{"compound": "perovskite SrTiO3 with 6 Pb for Sr in 8 formula units", "system": "one quasi-random cell, stress-free, space group P4mm", "method": "DFT-PBEsol", "remark": "not checked against measurements", "lowest zone-center optical phonon (40-atom cell, no LO-TO splitting) [cm-1]": 53, "highest zone-center optical phonon (40-atom cell, no LO-TO splitting) [cm-1]": 810}
{"compound": "single Sb adatom at a close-packed step of fcc Co(100)", "method": "transition-state theory on RPBE", "remark": "the same calculation in r2SCAN+rVV10 missed its lab check on barriers", "rate per path of descending the step by a hop (25 °C) [s⁻¹]": 0.00095, "rate per path of descending the step by a hop (100 °C) [s⁻¹]": 1.2, "rate per path of descending the step by a hop (250 °C) [s⁻¹]": 3900, "rate per path of descending the step by a hop (400 °C) [s⁻¹]": 340000}
{"compound": "hafnon (HfSiO4)", "system": "O vacancy defect paired with antisite Si on the Hf sublattice, charge +1, spin 1/2, about Cs symmetry, nucleus: O with 1 Si at 1.63 Å and 2 Hf at 2.09 to 2.31 Å, 3.27 Å from the atom with the most spin, mean of 2 alike", "method": "hybrid DFT (HSE06)", "remark": "this charge is never the stable one; the sign means little, as η is near 1", "quadrupole coupling eQVzz/h of ¹⁷O [MHz]": -2.93, "field-gradient asymmetry η": 0.92}
{"compound": "B4 ZnO", "system": "O vacancy defect paired with In on the Zn site, M_tot = 0 μ_B at q = +3, M_tot = 1 μ_B at q = +2, metastable state at q = +3", "method": "HISS", "remark": "one charge is never the lowest (negative U); the pair isn't bound at some charges", "mass-weighted displacement ΔQ between the charge states (+3/+2) [amu^½ Å]": 8.14, "largest displacement of an atom between the charge states (+3/+2) [Å]": 0.69}
{"compound": "added fluorine atom in amorphous Ru70Ta30", "system": "in one cell, at the highest saddle of the easiest endless path, with nearby atoms Ru 2.10, Ru 2.19, Ru 2.40, Ta 2.45, Ta 2.46, Ru 2.54 Å away", "method": "DFT (r2SCAN)", "remark": "a learned potential made the glass", "Bader charge of F [e]": -0.78, "rough partial volume of F [Å³]": 10.3, "largest displacement of a host atom (one of Ru) [Å]": 0.87}
{"compound": "reaction H2* → 2 H* on Mo(321) precovered with 1.8 PhEt per nm²", "system": "1.67 nm² cell, PhEt: ethylbenzene", "method": "r2SCAN+rVV10//rev-vdW-DF2", "remark": "not checked against measurements; it may split as it lands", "reaction energy (each species adsorbed separately) [eV]": -1.32}
{"compound": "wurtzite BeO", "space_group": "P63mc", "system": "F on O's site, charge -1, atom: O with 3 Be at 1.57 Å, 5.1 Å from the defect", "method": "PBEsol ΔSCF on r2SCAN geometries", "remark": "such values missed their lab check", "core-level O 1s binding-energy shift (relative to the perfect crystal) [eV]": -1.68}
{"compound": "dissociation of adsorbed SiHCl3 into SiCl3* and H* on Si-terminated CoSi2(111) bearing 3.4 acetylacetonate per nm²", "system": "1.49 nm² cell, acac: acetylacetonate", "method": "rev-vdW-DF2", "remark": "the layer has a lower arrangement that the search missed; counts from the reactant's rearranged layer; the barrier may be too low, as DFT didn't follow the whole path; a lower path may have been missed", "Si-H distance in the transition state (breaking bond) [Å]": 2.08, "magnitude of the transition state's imaginary frequency (rigid slab) [cm-1]": 1101, "net Bader charge on the adsorbate in the transition state [e]": -0.52, "zero-point correction to the forward barrier [eV]": -0.14}
{"compound": "amorphous Zr2Al2O7 network", "system": "reaction Zr-O + H2 → Zr-H + H-O of one molecule with one Zr-O bond, at one representative 2.16 Å Zr–O bond, attacked Zr coordinated by 6 O, leaving O by 1 Al and 2 Zr at 117° and 125° to that bond", "method": "PBE0-D3(BJ) on r2SCAN+rVV10 geometries", "remark": "not checked against measurements; a learned potential made the glass; the search is unsure in glasses with a metal", "energy of the molecule beside the bond before it reacts (relative to the free gas and the empty glass) [eV]": 0.71}
{"compound": "isolated Fe adatom on a 1T-HfS2 monolayer", "method": "HSE06+D3(BJ)//r2SCAN+rVV10", "remark": "the same calculation in r2SCAN+rVV10 missed its lab check on metal adatoms", "adsorption energy from the free atom (negative if bound) [eV]": -2.634}
{"compound": "α-AlF3(01-12) at its fivefold site", "system": "ligand transfer F* + SiBr4 → Br* + SiFBr3, which hands Br to a top Al atom (originally bonded to 5 F), 1.92 nm² cell", "method": "HSE06-D3(BJ)//r2SCAN+rVV10", "remark": "not checked against measurements; the ligand ends on another atom", "reaction energy (from the separated reactants to the separated products) [eV]": -0.17, "desorption energy of the gaseous product [eV]": 0.26}
{"compound": "V_As defect in the interface region of Al2O3 on In0.5Ga0.5As(110)", "system": "5.0 Å from interface 1 toward the In0.5Ga0.5As bulk, top (110) In0.5Ga0.5As/Al2O3 boundary, bonds to 2 Ga + 2 In", "method": "HISS", "remark": "one site in one model; includes a wider rearrangement of the stack; the same calculation in HSE06 missed its lab check", "transition level above valence band of In0.5Ga0.5As (+1/-1) [eV]": 0.79}
{"compound": "β-Si3N4(0001) substrate with reactive-site densities of 6.0 NH2/nm² and 6.0 NH/nm²", "system": "reaction N-SiH(NMe2)2* + NH2 → N-SiH(NH2)(NMe2)* + NMe2 (ligand's substitution by a radical; following N-H* + SiH(NMe2)3 → N-SiH(NMe2)2* + HNMe2; the grafted Si is bonded to one NH of the surface), periodic surface cell, 1.50 nm²", "method": "HSE06-D3(BJ)//r2SCAN+rVV10 with a ωB97M-V cluster correction", "remark": "not checked against measurements; a barrierless path may exist; an electron probably moves on adsorption; the surface has already gained unpaired spins", "activation barrier (from the adsorbed state) [eV]": 0.41}
{"compound": "gas-phase protolysis Ti(N(CH3)2)3Cp + HCl → Ti(N(CH3)2)3Cl + CpH", "method": "ωB97X-D3(BJ)", "reaction entropy at 298 K and 1 bar [J/(mol K)]": 40.9, "zero-point contribution to the reaction enthalpy [kJ/mol]": 6.3}
{"compound": "alpha-quartz GeO2", "space_group": "P3_121, trigonal", "system": "interstitial Al atom, lowest-energy structure on the migration pathway", "method": "hybrid DFT (HSE06)", "remark": "not checked against measurements", "relaxation volume (charge +1, Fermi level at the valence band top) [Å³]": 24.1, "relaxation volume (charge +1, Fermi level at the conduction band bottom) [Å³]": 33.1}
{"compound": "a single Zr adatom on Zn(0001)", "method": "transition-state theory on r2SCAN+rVV10", "remark": "this method missed its lab check on barriers; the prefactor is assumed, and may be tenfold off", "rate per path of hopping in the easiest direction (25 °C) [s⁻¹]": 0.0093, "rate per path of hopping in the easiest direction (100 °C) [s⁻¹]": 11, "rate per path of hopping in the easiest direction (250 °C) [s⁻¹]": 39000, "rate per path of hopping in the easiest direction (400 °C) [s⁻¹]": 3.8e+06}